Compound & Space group & Case & Method & Result \\
\hline
cubic ordered W$_{0.375}$Mo$_{0.625}$ & Im$\bar{3}$m & neutral carbon interstitial defect, 32-atom cell, W-rich & r2SCAN & E$_{form}$ 1.8 eV \\
K2MgC2O6 & R-3m & B substituting for C, 1 in 8 & PBEsol & substitution energy -0.7 eV \\